crystal; space group; case; functional; remark; result
Ba2LuWO6; No. 123; uniaxial strain ε = -1% along [100]; r2SCAN; -; "density of states within about 0.2 eV of the Fermi level 0.259 states/eV per atom; energy relative to the unstrained cell 1.168 meV/atom; uniaxial stress, positive in tension -2.397 GPa"
Ta2W3Nb2; No. 166; -; HSEsol+SOC; -; density of states within about 0.2 eV of the Fermi level 0.742 states/eV per atom
PdAu2Sn4; No. 166; -; r2SCAN; -; density of states within about 0.2 eV of the Fermi level 0.404 states/eV per atom
Cu2In3Bi2; No. 12; at the lattice parameters of Cu2In3Sn2; optB88-vdW; -; density of states within about 0.2 eV of the Fermi level 0.350 states/eV per atom
ReTi2S2Se4; No. 156; -; TPSS; -; density of states within about 0.2 eV of the Fermi level 0.404 states/eV per atom
MnP-type molybdenum monoarsenide; No. 62; -; rMS-RPBEl; -; density of states within about 0.2 eV of the Fermi level 0.543 states/eV per atom
NiAs-type scandium monotelluride; -; uniaxial strain ε = -1.6% along [11-20]; MS1; -; "density of states within about 0.2 eV of the Fermi level 0.731 states/eV per atom; mean Fermi velocity 3.336 10⁵ m/s; energy relative to the unstrained cell 0.976 meV/atom; uniaxial stress, positive in tension -0.982 GPa"
TiAu6Pb; No. 12; -; optPBE-vdW; -; density of states within about 0.2 eV of the Fermi level 0.493 states/eV per atom
aluminium (Al); No. 166; -; WC; -; "density of states within about 0.2 eV of the Fermi level 0.404 states/eV per atom; mean Fermi velocity 12.60 10⁵ m/s"
CdSr2IrO5; No. 71; -; LDA; -; density of states within about 0.2 eV of the Fermi level 0.330 states/eV per atom
In2Ga2NSb3; R-3m; -; PBEsol; doubtful; density of states within about 0.2 eV of the Fermi level 0.423 states/eV per atom
FeTi2Si2; No. 127; -; BEEF-vdW; -; "density of states within about 0.2 eV of the Fermi level 0.558 states/eV per atom; spin polarisation near the Fermi level -3.08 %; largest spin moment on one atom 1.052 μB"
PbSrCrSnO6; No. 216; -; LDA+U; doubtful: the average over energy may be far from the value at the Fermi level itself, and can even change the other way; density of states within about 0.2 eV of the Fermi level 0.489 states/eV per atom
MoNi7; No. 187; -; WC; -; density of states within about 0.2 eV of the Fermi level 1.169 states/eV per atom
YRh2GaSi; No. 129; -; HSE06; -; "density of states within about 0.2 eV of the Fermi level 0.493 states/eV per atom; shear modulus (Hill average) 47.53 GPa; Young's modulus (Hill average) 129.5 GPa; elastic constant C11 201.6 GPa; elastic constant C12 138.1 GPa; elastic constant C13 134.1 GPa"
BiTaSe4; No. 12; -; BEEF-vdW; -; density of states within about 0.2 eV of the Fermi level 0.188 states/eV per atom